Compound & Symmetry & Functional & Result \\
\hline
ScAl & P4/mmm & r²SCAN & average volume per atom 19.4 A^3/atom \\
LiMnPO4 & Pnma & r²SCAN+U & ΔE$_f$ -2.53 eV atom⁻¹ \\